First-principles data

the gas-phase dissociation In(PH3) → In + PH3
functional: r2SCAN-D4//ωB97X-D3(BJ)
remark: not checked against measurements
bond dissociation energy (BDE) at 0 K: 0.20 eV

ZrCl(OH)2 + OH dissociation channel of the isolated ZrCl(OH)3 molecule
functional: CCSD(T)//ωB97X-D3(BJ)
remark: not checked against measurements
bond dissociation energy (BDE) at 0 K: 5.43 eV

the gas-phase dissociation BH2Me → BH2 + CH3
functional: B2GP-PLYP-D3(BJ)//ωB97X-D3(BJ)
remark: not checked against measurements
bond dissociation energy (BDE) at 0 K: 4.39 eV

the gas-phase dissociation NEtMe2 → NEtMe + CH3, parent molecule: ethyldimethylamine
functional: r2SCAN-D4//ωB97X-D3(BJ)
remark: not checked against measurements
bond dissociation energy (BDE) at 0 K: 2.84 eV

gas-phase dissociation BHEt2 → BEt2 + H
functional: ωB97M-V//ωB97X-D3(BJ)
remark: not checked against measurements
bond dissociation energy (BDE) at 0 K: 4.45 eV

the gas-phase dissociation BHF → BF + H
functional: PBE0-D3(BJ)//ωB97X-D3(BJ)
remark: not checked against measurements
bond dissociation energy (BDE) at 0 K: 2.24 eV

splitting of a free SnF3Cl molecule into neutral SnF3 and Cl fragments
functional: ωB97M-V//ωB97X-D3(BJ)
remark: not checked against measurements
bond dissociation energy (BDE) at 0 K: 3.55 eV

gas-phase dissociation n-C4H10 → nPr + CH3, parent molecule: butane
functional: r2SCAN-D4//ωB97X-D3(BJ)
remark: not checked against measurements
bond dissociation energy (BDE) at 0 K: 3.38 eV

gas-phase dissociation SiH2Me2 → SiH2Me + CH3
functional: ωB97M-V//ωB97X-D3(BJ)
remark: not checked against measurements
bond dissociation energy (BDE) at 0 K: 3.90 eV

gas-phase dissociation SiPhCl3 → SiCl3 + Ph
functional: B2GP-PLYP-D3(BJ)//ωB97X-D3(BJ)
remark: not checked against measurements
bond dissociation energy (BDE) at 0 K: 4.43 eV

gas-phase dissociation W(NtBu)2 → W(NtBu) + NtBu
functional: PBE0-D3(BJ)//ωB97X-D3(BJ)
remark: not checked against measurements
bond dissociation energy (BDE) at 0 K: 5.32 eV

splitting of a free SiH3Br molecule into neutral SiH2Br and H fragments
functional: B2GP-PLYP-D3(BJ)//ωB97X-D3(BJ)
remark: not checked against measurements
bond dissociation energy (BDE) at 0 K: 3.77 eV

gas-phase dissociation Hf(NMe2)3(OMe) → Hf(NMe2)3 + OCH3
functional: r2SCAN-D4//ωB97X-D3(BJ)
remark: not checked against measurements
bond dissociation energy (BDE) at 0 K: 5.04 eV

gas-phase dissociation ZnH(SMe) → ZnH + SMe
functional: r2SCAN-D4//ωB97X-D3(BJ)
remark: not checked against measurements
bond dissociation energy (BDE) at 0 K: 3.26 eV

gas-phase dissociation HfCl3(StBu) → HfCl2(StBu) + Cl
functional: ωB97M-V//ωB97X-D3(BJ)
remark: not checked against measurements
bond dissociation energy (BDE) at 0 K: 5.31 eV

Ge(OH)3 + OH dissociation channel of the isolated Ge(OH)4 molecule
functional: CCSD(T)//ωB97X-D3(BJ)
remark: not checked against measurements
bond dissociation energy (BDE) at 0 K: 4.61 eV

gas-phase dissociation TiCl2(OMe)2 → TiCl2(OMe) + OCH3
functional: ωB97M-V//ωB97X-D3(BJ)
remark: not checked against measurements
bond dissociation energy (BDE) at 0 K: 3.78 eV

gas-phase dissociation PO(OMe)2 → P(OMe)2 + O
functional: CCSD(T)//ωB97X-D3(BJ)
remark: not checked against measurements
bond dissociation energy (BDE) at 0 K: 5.38 eV

gas-phase dissociation SiMe(OH) → SiMe + OH
functional: B2GP-PLYP-D3(BJ)//ωB97X-D3(BJ)
remark: not checked against measurements
bond dissociation energy (BDE) at 0 K: 5.20 eV

gas-phase dissociation Si(NMe2)(OMe) → Si(NMe2) + OCH3
functional: r2SCAN-D4//ωB97X-D3(BJ)
remark: not checked against measurements
bond dissociation energy (BDE) at 0 K: 4.30 eV

gas-phase dissociation HfF4(PMe3) → HfF4 + PMe3
functional: B2GP-PLYP-D3(BJ)//ωB97X-D3(BJ)
remark: not checked against measurements
bond dissociation energy (BDE) at 0 K: 1.03 eV

splitting of a free CF3COF molecule into neutral CF2CFO and F fragments, parent molecule: trifluoroacetyl fluoride
functional: PBE0-D3(BJ)//ωB97X-D3(BJ)
remark: not checked against measurements
bond dissociation energy (BDE) at 0 K: 4.71 eV

the gas-phase dissociation RuCpEt → RuEt + Cp
functional: r2SCAN-D4//ωB97X-D3(BJ)
remark: not checked against measurements; a species has a lower, rearranged form
bond dissociation energy (BDE) at 0 K: 4.10 eV

splitting of a free AsO2H molecule into neutral As(O)H and O fragments
functional: r2SCAN-D4//ωB97X-D3(BJ)
remark: not checked against measurements
bond dissociation energy (BDE) at 0 K: 3.77 eV